Computed values

Sn2NiMg (Cmmm); PBEsol; volume 20.8 Å³/atom